Simulation summary

Q: What does r²SCAN give for Ca2NiRhGa (Imm2)?
A: The permittivity at 633 nm (ε1) is -0.51 and the permittivity at 633 nm (ε2) is 14.

Task: estimate the r²SCAN result for ZrPtAl2 (Cmcm).
Answer: permittivity at 633 nm (ε1) 2.9 and permittivity at 633 nm (ε2) 24

Task: estimate the r²SCAN result for Ga4Pd3SiSr2 (P-4m2).
Answer: permittivity at 633 nm (ε1) -8.8 and permittivity at 633 nm (ε2) 16

Q: What does r²SCAN give for La2Pt8Si (Amm2)?
A: The permittivity at 633 nm (ε1) is -6.0 and the permittivity at 633 nm (ε2) is 25.

Q: What does r²SCAN give for Fe2Ge2Tb (I4/mmm)?
A: The permittivity at 633 nm (ε1) is -0.76 and the permittivity at 633 nm (ε2) is 16.

Task: estimate the r²SCAN result for CuGe3Sr2Zn4 (P-4m2).
Answer: permittivity at 633 nm (ε1) 8.1 and permittivity at 633 nm (ε2) 19

Task: estimate the r²SCAN result for Ag8CaZn4 (I4/mmm).
Answer: permittivity at 633 nm (ε1) -20 and permittivity at 633 nm (ε2) 11

Task: estimate the r²SCAN result for Ni3Pt2Ga8 (Cmmm).
Answer: permittivity at 633 nm (ε1) -6.3 and permittivity at 633 nm (ε2) 11

Q: What does r²SCAN give for AuCa2Ge (P2_1/m)?
A: The permittivity at 633 nm (ε1) is -2.5 and the permittivity at 633 nm (ε2) is 17.

Q: What does r2SCAN+rVV10 give for Au2BiSbSr (P2_1/m)?
A: The permittivity at 633 nm (ε1) is 4.9 and the permittivity at 633 nm (ε2) is 19.

Q: What does r²SCAN give for Ta2Zn3Ge (P63/mmc)?
A: The permittivity at 633 nm (ε1) is 5.2 and the permittivity at 633 nm (ε2) is 24.

Q: What does r²SCAN give for GaMgPd (Pnma)?
A: The permittivity at 633 nm (ε1) is -12 and the permittivity at 633 nm (ε2) is 16.